First-principles data

Q: What does GGA-PBEsol give for Sc8AsPBi6 (Immm)?
A: The volume is 24 A^3/atom.

Q: What does MACE-MPA-0+D3(BJ) (machine-learned potential) give for ScSiSe3 (R-3)?
A: The lowest zone-center optical phonon frequency (negative if imaginary) is 72.65 cm⁻¹.